* O on N's site in a stack of monoclinic HfO2(010) between TiN(001) electrodes with 3.7 more O per nm², electrode surface layer at interface 1, local coordination 5×Ti, areal concentration 9.4×10¹³ cm⁻²: DFT (PBEsol) (remark: one site in one model; only its sign was checked against measurements) electron barrier shift (positive for an increase in effective work function) -0.02 eV
* interstitial O in a stack of monoclinic HfO$_{2}$(010) sandwiched between W(110) electrodes, N = 9.4×10¹³ cm⁻², inside the electrode at 2.5 Å from interface 1: DFT (PBEsol) (remark: one site in one model; only its sign was checked against measurements) electron barrier shift (positive for an increase in effective work function) 0.03 eV
* interstitial O atom in a TaN(001)/amorphous HfO$_{2}$/TaN(001) structure with 4.8 O/nm² added, 1.9 Å from the outermost electrode layer at interface 2, areal density 8.0×10¹³ cm⁻²: r2SCAN meta-GGA (remark: one site in one model; includes a wider rearrangement of the stack; only its sign was checked against measurements) electron barrier shift (positive for an increase in effective work function) 0.14 eV
* substitutional Al_Zr in a TiN(111)/o-Hf$_{0.5}$Zr$_{0.5}$O$_{2}$/TiN(111) stack, z = 2.8 Å from the electrode's outer plane, interface 1, 6 O coordination, 6.3×10¹³ cm⁻²: r2SCAN meta-GGA (remark: one site in one model; the oxide holds a little charge at the Fermi level; only its sign was checked against measurements) electron barrier shift (positive for an increase in effective work function) 0.08 eV
* a Ti vacancy in a stack of monoclinic ZrO2(010) between TiN(001) electrodes, in the electrode's outer plane at interface 1, at a site bonded to 5 N + 1 O, 9.2×10¹³ per cm²: r2SCAN meta-GGA (remark: one site in one model; includes a wider rearrangement of the stack; another form of the defect shifts it differently; only its sign was checked against measurements) electron barrier shift (positive for an increase in effective work function) 0.04 eV
* Si on Hf's site in a stack of amorphous HfO$_{2}$ between Ti$_{3}$AlC(001) electrodes, 3.2 Å from the electrode's outer plane at interface 1, in the amorphous HfO2, at a site bonded to 1 Al + 5 O, 7.2×10¹³ per cm²: LAK (remark: one site in one model; another form of the defect shifts it differently; only its sign was checked against measurements) electron barrier shift (positive for an increase in effective work function) -0.25 eV
* Nb on Al's site in a stack of amorphous Al2O3 between Mo(110) electrodes, 2.4 Å from the electrode's outer plane at interface 1, at a site bonded to 4 O, 8.9×10¹³ per cm²: r2SCAN meta-GGA (remark: one site in one model; includes another atom's leaving its site; includes a wider rearrangement of the stack; only its sign was checked against measurements) electron barrier shift (positive for an increase in effective work function) -0.07 eV
* substitutional Ti_Al in the a-Al$_{2}$O$_{3}$-based stack between TiN(001) electrodes, O excess 5.2 nm⁻², 2.2 Å from the outermost atomic plane of the electrode at interface 1, coordinated by 1 N and 5 O, 8.6×10¹³ cm⁻²: r2SCAN meta-GGA (remark: one site in one model; only its sign was checked against measurements) electron barrier shift (positive for an increase in effective work function) -0.19 eV